1. In4GaAlAs6 in Pm, neutral Al interstitial, 24-atom cell, from the pure elements: HSE (remark: doubtful: it includes the strain energy of another functional's geometry) formation enthalpy 2.53 eV
2. SrMg₈Zn₄ in C2/m, no. 12, neutral Mg-site vacancy (VMg) (12-fold site), 26-atom host supercell, chemical potentials taken from the elemental phases: HSE (remark: doubtful: it includes the strain energy of another functional's geometry) formation enthalpy 0.98 eV
3. Ga₃NPAs in P3m1, no. 156, neutral H interstitial (Hᵢ), 48-atom host supercell, chemical potentials taken from the elemental phases: GGA-PBEsol formation enthalpy -0.28 eV
4. Y₃Ir₂Pd in Cmmm, no. 65, neutral Ir-site vacancy (VIr), 24-atom host supercell, chemical potentials taken from the elemental phases: GGA-PBEsol formation enthalpy 1.22 eV